DFT results

intermediate in the gas-phase exchange of ligands between AlCl3 and AlH(CH3)2 to give AlHCl2 and Al(CH3)2Cl, singlet, with both the old and the new bonds by PBE0-D3(BJ)//ωB97X-D3(BJ) (remark: not checked against measurements) => enthalpy at 298 K relative to the separated reactants -155.1 kJ/mol
gas-phase reaction [RuCp(CO)2]2 → 2 RuCp(CO)2 by ωB97M-V//PBE0-D3(BJ) (remark: not checked against measurements; unsure, as CCSD(T) disagrees) => dissociation enthalpy at 298 K 179.8 kJ/mol, Gibbs energy of reaction at 298 K and 1 bar 116 kJ/mol, Gibbs energy of reaction at 500 K and 1 bar 71 kJ/mol, Gibbs energy of reaction at 700 K and 1 bar 27 kJ/mol
gas-phase reaction Mo(C2H4)(CO)5 → Mo(C2H4)(CO)4 + CO by r²SCAN-D4//PBE0-D3(BJ) (remark: this method missed its lab check) => bond dissociation enthalpy at 298 K 153.5 kJ/mol
Ge(110) surface with each topmost Ge atom bonded to one H atom, etch step (*Ge)(*GeH)2GeH + H2O(g) + H2O(g) → (*Ge)(*GeH)GeH(OH) + *GeH2 + H2O(g) (H2O breaking the Ge-Ge chain bond, with a second H2O as the proton's relay), 1.36 nm² cell by HSE06-D3(BJ)//r²SCAN+rVV10 with a ωB97M-V cluster correction (remark: not checked against measurements) => co-adsorption energy of both molecules before reaction (negative if bound) -0.49 eV, reaction energy (from the separated reactants to the separated products) 0.97 eV, reaction energy (from the separated reactants to the adsorbed products, before desorption) 0.64 eV, desorption energy of the gaseous product 0.33 eV
HfO2 [Pca21], vacancy of O next to a vacancy of O, in its lowest form at each charge by r2SCAN (remark: not checked against measurements) => lowest principal value of the elastic dipole (positive if it expands the crystal) (charge -4, Fermi level at the valence band top) -5.0 eV, middle principal value of the elastic dipole (positive if it expands the crystal) (charge -4, Fermi level at the valence band top) 14.6 eV, highest principal value of the elastic dipole (positive if it expands the crystal) (charge -4, Fermi level at the valence band top) 16.4 eV
centrosymmetric orthorhombic Hf0.5Zr0.5O2 (space group Pbcn) with 6.25% of the cations replaced by Sn and 1.56% of the O sites left vacant without charge compensation, stress-free, one quasi-random Hf15Zr15Sn2O63 cell by r²SCAN+rVV10 (remark: not checked against measurements) => energy relative to the polar Pca21 phase 74.2 meV per formula unit
the gas-phase dissociative electron attachment e⁻ + 1-C4F8 → CF2CFCF2⁻ + CF3, parent molecule: octafluoro-1-butene by B2GP-PLYP-D3(BJ)//ωB97X-D3(BJ) (remark: not checked against measurements) => thermochemical threshold energy at 0 K 2.22 eV
Mg-Zr co-doped wurtzite Al0.75Sc0.25N with 2.08% Mg and 2.08% Zr on the cation sites, stress-free, one quasi-random Al34Sc12ZrMgN48 cell by r²SCAN+rVV10 => density 3.419 g/cm³, effective polar phonon frequency (perpendicular to c) 618 cm-1, effective polar phonon frequency (along c) 507 cm-1